{"compound": "CuAu-I AlAs2Ga", "system": "Cr at an interstitial site (Cr_i), atomically ordered alloy", "method": "r2SCAN", "nearest-neighbour Cr–Ga distance, charge state 0 [Å]": 2.50}